{"compound": "(10-10)-oriented β-phase Si3N4, starting from a bare surface, with 9.1 adsorbed H per square nanometer", "system": "1.32 nm² cell", "method": "r2SCAN+rVV10", "remark": "a rebuilt layer, which a real surface needn't reach; from a provisional projection", "baseline mean ICOHP per surviving N–Si back bond, prior to modification, surface N that goes on to bond 1 added H [eV]": -10.63, "mean ICOHP per intact N–Si back bond in the modified surface, surface N carrying 1 added H [eV]": -8.35}